DFT results

Task: estimate the r2SCAN result for the (10-10) surface of LiInSe2 (R-3m) (7.9 Å film) (remark: doubtful: it includes the strain energy of another functional's geometry).
Answer: surface formation energy 0.83 J/m²

Q: What does SG4 give for the (10-10) surface of CaPtSn (P-62m) (19.1 Å film) (remark: doubtful: it includes the strain energy of another functional's geometry)?
A: The surface formation energy is 1.07 J/m².